DFT (r2SCAN) predicts that the (111) face of zirconium indium nitride Zr₆In₂N (No. 225) (film 15.4 angstroms in thickness) has a surface energy of 1.66 J/m2.

PET-OMat-S (machine-learned potential) predicts that a neutral germanium antisite on the manganese site in manganese gallium germanide Mn₂Ga₂Ge (No. 164) (30-atom supercell, elemental reference states) has a formation energy of 0.84 eV.

EAM (force field) predicts that the (010) face of intermetallic Au₂Ag₃ (No. 43) (film 10.5 angstroms in thickness) (remark: doubtful: the cells may differ in a second way, such as a distortion that only some of them made, so their differences needn't come from the stated change) has a surface energy of 0.99 J/m2.

r2SCAN+SOC predicts that the (100) face of intermetallic Ag₃Cu (No. 129) (film 8.5 angstroms in thickness) has a density of states within about 0.2 eV of the Fermi level of 0.349 states/eV per atom.

DFT (r2SCAN) predicts that the calcium palladium antimonide Ca₂Pd₆Sb₃ (No. 189) has a density of states within about 0.4 eV of the Fermi level of 0.349 states/eV per atom.

DFT (PBEsol) gives the (100) face of BaAgSeF (No. 129) (film 8.6 angstroms in thickness) an ionization energy of 3.81 eV.

hybrid DFT (HSE06) predicts that the (110) face of intermetallic Sc₅Pt₄Ga (No. 123) (film 7.0 angstroms in thickness) (remark: doubtful) has a density of states within about 0.2 eV of the Fermi level of 0.485 states/eV per atom.

DFT (PBEsol) gives intermetallic NbCuAl (No. 107) an elastic Debye temperature of 453.8 K.